the gas-phase ligand exchange Ni(acac)2 + Al(CH3)2Cl → Ni(acac)Cl + Al(acac)(CH3)2 (acac: acetylacetonate) was studied in ωB97X-D3(BJ), where its r(Ni–Cl) for the bond formed in the first product equals 2.12 Å, its first-product Mayer bond order for the newly created Ni–Cl bond equals 1.01, its Hirshfeld partial charge on the Ni atom of the first product equals 0.41 e, its length of the newly formed Al–O bond in the second product equals 1.85 Å, its Al–O Mayer bond order in the second product (new bond) equals 1.34 and its Hirshfeld (stockholder) charge on the second product's Al atom equals 0.50 e.
Within ωB97X-D3(BJ), the reactant complex of the gas-phase protolysis NiH(tmeda)Cl + H2 → NiH2(tmeda) + HCl (triplet; tmeda: tetramethylethylenediamine) is found to have a d(Ni–Cl) for the bond broken by the reaction of 2.24 Å, a Mayer bond order (MBO) of the Ni–Cl bond cleaved during the reaction of 0.74, a length of the H-H bond cleaved in the reaction of 0.76 Å, a Mayer bond index of the scissile H–H bond of 0.97, a Ni–H separation for the bond created by the reaction of 3.65 Å and a MBO of the Ni–H bond that forms in the reaction of 0.00.